Computed values

UO<sub>2</sub>F<sub>2</sub> [R-3m, no. 166]
functional: r2SCAN+rVV10+SOC
hole mass (harmonic mean over directions): 3.439 m_e